Calculated properties

[r2SCAN + spin-orbit coupling] FeNi14Al [Amm2]: orbital moments (spins along c, Fe) = 0.054 μB, orbital moments (spins along b, Fe) = 0.055 μB